crystal & case & method & remark & log10 of the reverse rate coefficient in s⁻¹ per surface site at 300 °C, for unit coverages of the reacting species \\
\hline
elementary step O$_3$* → O$_2$* + O* on PF$_3$-covered Ru(0001) with 2.9 preadsorbed PF$_3$ per nm² & 1.02 nm² cell & harmonic transition-state theory on optB88-vdW//rev-vdW-DF2 & the same calculation in rev-vdW-DF2 missed its lab check on clean surfaces' barriers; an adsorbed state may be short-lived; no saddle was found on the path & -41.3 \\